Calculated properties

| formula | system | method | remark | result |
|---|---|---|---|---|
| a-Al2O3 with F coverage of 7.2 nm⁻² | Mo atom (in F6Mo; bonded to 6 F, and to O of the surface) of reacted MoF6 (turned into F6MoO (with O from the slab, on Al)), coverage 0.90 per nm² | r²SCAN on r²SCAN+rVV10 geometries | one small patch, and a learned potential made the glass; the surface is metastable, as it has a lower form; other products may be lower; less sure, as electrons probably drifted into a level that the hole pulls down | Bader charge on Mo in the core-hole state, including the charge of the hole 2.70 e; increase in the adsorbate's Bader electron population with the core hole (an overestimate of the charge transfer) 0.76 |
| amorphous In-Ga oxide (In:Ga = 1:2) | O atom (bonded to 3 Ga; to 1 In and 3 Ga without the defect; 2.65 Å from the defect) at an O vacancy (charge 0; the missing O was bonded to 1 In and 3 Ga; nearest metals In at 1.8 Å, Ga at 1.9 Å, Ga at 2.3 Å, Ga at 2.3 Å and Ga at 3.2 Å) | r²SCAN | such values missed their lab check; a learned potential made the glass | oxygen-17 quadrupolar coupling C_Q 4.41 MHz; asymmetry parameter η of the electric field gradient tensor 0.53 |
| F/Si(100)-(2×1) (1 ML, one F per dimer atom) | Hf atom (in Cl3Hf; bonded to 3 Cl, and to 3 F of the surface) of reacted HfCl4 (split into Cl3FHf (with F from the slab, on F) and Cl (on Si)), coverage 0.85 per nm² | HSE06 ΔSCF on r²SCAN+rVV10 geometries | its lab check passed, but had no case like this; its calibration, in a metal, may not carry over; other products may be lower; less sure for a transition metal in a compound | Hf 4f7/2 binding energy (referenced to the vacuum level of the adsorbate-free surface, calibrated to one measured line) 23.45 eV |
| the gas-phase reaction TeH(SiH3) → TeH + SiH3 | - | r²SCAN-D4//PBE0-D3(BJ) | spin-orbit coupling is treated only roughly | bond dissociation enthalpy (BDE) at 298 K 247.5 kJ/mol |
| O2 adsorbed on bare RuO2(110) | coverage 0.85 per nm², intact | RPBE | the slab's magnetism is unchecked | length of the shortest adsorbate-to-surface O-Ru bond 2.05 Å |
| near-interface oxygen vacancy in a-HfO2/a-InGa3Zn2O8 | 0.1 Å into the amorphous HfO2 from interface 2, total charge +2, reaction: H in the O vacancy + H on a nearby anion → the vacancy + H2 | HSE | one path at one site in one model; an end point may not be fully relaxed; the end is hardly a minimum; the reactants have a lower arrangement; not checked against measurements | reaction energy 0.49 eV |
| splitting of Si(OH)F2–CH3 (a cluster mimicking low-k organosilica) at the Si–C bond by F⁻ in water | 3 further explicit waters, etchant at 1 mol/L, associative path | r²SCAN-D4/SMD//B3LYP-D4 | this method missed its lab check; the change with temperature is unreliable | per-bond log10 TST rate (rate in s⁻¹) for 1 M etchant at T = 80 °C -9.0 |
| Si3N4 on the polar faces of Al0.25Ga0.75N | mean line of the regular Ga atoms inside the Al0.25Ga0.75N in a stack | r²SCAN ΔSCF on HSE06 geometries | one small model of the interface | ΔEB(Ga 2p) relative to GaCl3(g) (solid from E_VBM of Al0.25Ga0.75N, gas from E_vac) -10.68 eV |